Computed values

Crystal, Case, Method, Remark, Transition level above valence band of 4H-SiC (+1/0) [eV], Transition level above valence band of 4H-SiC (0/-1) [eV]
"C dangling bond (backed by three Si, a C adatom on the hollow site) near the interface of SiO2 on the polar faces of 4H-SiC (model 4)", "0.4 Å deep in amorphous SiO₂ measured from interface 1, SiO₂ on the (0001) Si face of 4H-SiC", HISS, one site in one model; the same calculation in HSE06 missed its lab check, 0.30, 2.54